First-principles data

Compound & Space group & System & Theory & Remark & Formation enthalpy [eV] \\
\hline
Hf$_2$SnGeO$_8$ & Pmmm & neutral antisite Ge on the Sn sublattice, 48-atom supercell, referenced to the pure elements & AM05 & doubtful: it includes the strain energy of another functional's geometry & 0.1 \\
CdHg$_4$SSe$_4$ & Imm2 & neutral S self-interstitial, 30-atom supercell, referenced to the pure elements & DFT-LDA & doubtful: it includes the strain energy of another functional's geometry & 1.0 \\
YSc$_4$InN$_6$ & P3m1 & neutral antisite In on the Sc sublattice (site 1 of 4), 36-atom supercell, referenced to the pure elements & r2SCAN meta-GGA & - & 4.6 \\
Nb$_2$FeB$_2$ & P4/mbm & neutral Nb monovacancy, 30-atom supercell, referenced to the pure elements & PET-OMat-S (machine-learned potential) & - & 4.3 \\